Calculated properties

CaGd2Te4 [P2/m, no. 10]; Boltzmann equation in r2SCAN; relative coherence contribution to the lattice thermal conductivity at 300 K (r2SCAN) 2.95 %; average frequency-normalised phonon broadening at 300 K at the r2SCAN level 1.3 %
AsCd2P3Si2 [C2, no. 5]; r²SCAN; κ_L along a at 300 K (BTE, r2SCAN) 9.83 W/(m K); b-axis κ_l at T = 300 K obtained by solving the BTE with the r²SCAN functional 9.97 W/(m K); lattice thermal conductivity along the c axis at 300 K (BTE, r2SCAN) 10.44 W/(m K); r2SCAN BTE mean free path Λ_50 at 50% thermal conductivity accumulation at 300 K 363.2 nm; average lattice thermal conductivity κ_L at 300 K without isotope scattering (Boltzmann transport equation, r2SCAN) 10.20 W/(m K); relative weight of four-phonon processes in the scattering of heat-conducting phonons at 300 K (r2SCAN Boltzmann transport) 9.7 %